{"formula": "bare Mo(110)", "case": "surface Mo atom (bonded to 10 Mo, and to 3 C of the adsorbate; 0.1 Å above the adsorbate-free surface's top heavy atom) beside reacted hexafluorobutadiene (split into C4F4 (on Mo) and 2 × F (on Mo)), coverage 0.89 per nm²", "xc": "PBEsol ΔSCF on r²SCAN+rVV10 geometries", "remark": "its lab check passed, but had no case like this; other products may be lower", "Mo 3d5/2 core-level binding energy (CLBE, Fermi-level reference, aligned to one measured peak) [eV]": 227.81, "Mo 3d5/2 core-level shift with respect to the substrate line [eV]": -0.08}